crystal & symmetry & functional & remark & D(E) averaged from about 0.4 eV below to about 0.4 eV above E$_{F}$ [states/eV per atom] \\
\hline
Bi$_{2}$Te & P-3m1, #164 & RPBE & doubtful & 0.528 \\